First-principles data

| Formula | Space group | Case | Method | Remark | Result |
|---|---|---|---|---|---|
| monoclinic Cd7ZnSe5Te3 | Pm | - | DFT-PBEsol | - | calculated widest DOS gap near the Fermi level EF 0.384 eV; calculated electronic gap between occupied and empty levels 0.384 eV |
| Al5PSb4 | R3m | Pb substituting for Al (site 1 of 5), 1 in 20 | DFT (LDA) | doubtful: the moment doesn't fit the electron count, so bands are partly filled on this k-mesh | M_tot per cell 0.555 Bohr magnetons; largest on-site spin moment 0.121 Bohr magnetons |
| monoclinic La3InO3 | C2/m | neutral O_i, 28-atom cell | DFT (LDA) | doubtful: the cell may not be fully relaxed | density of states within about 0.4 eV of the Fermi energy 0.365 states/eV per atom |
| tetragonal CoPd2 | I4/mmm | - | DFT (r2SCAN) | - | a 2.707 angstrom; c lattice constant 11.29 angstrom; mass per unit volume 10.91 g/cm3; avg. NN distance rNN 2.615 angstrom; minimum distance between any two atoms 2.615 angstrom |
| monoclinic Hf2TiSnTe2S6 | Pm | - | SevenNet-l3i5 (machine-learned potential) | doubtful: it includes the strain energy of another functional's geometry | ΔHf -1.06 eV per atom |
| BeZn3S4 | P-43m | - | SCAN+rVV10 | - | hole effective mass (harmonic mean over directions) 0.473 m_e |
| monoclinic MgCd2Zn4O7 | Cm | neutral V_O (site 4 of 7), 42-atom cell, from the pure elements | DFT-PBEsol | - | formation energy 3.69 eV |
| hexagonal Ti2SiN | P6_3/mmc | - | HISS | - | density of states within about 0.4 eV of the Fermi energy 0.309 states/eV per atom |
| CaAg4Zn2 | I4/mmm | - | PET-OMat-S (machine-learned potential) | without LO-TO splitting | maximum zone-center phonon frequency (no LO-TO splitting) 179 cm-1 |
| ZrCuAl2 | P4/mmm | neutral Cu vacancy, 32-atom cell | DFT (r2SCAN) | - | density of states within about 0.4 eV of the Fermi energy 0.400 states/eV per atom |
| RuCoPbO6 | P312 | - | DFT (r2SCAN) | - | a 5.038 angstrom; c lattice constant 4.914 angstrom; mass per unit volume 7.121 g/cm3; avg. NN distance rNN 1.923 angstrom; minimum distance between any two atoms 1.857 angstrom |
| rhombohedral AgInSn (11-20) | R3m | 5.0 Å film | hybrid DFT (HSE06) | - | calculated band gap 0.00 eV |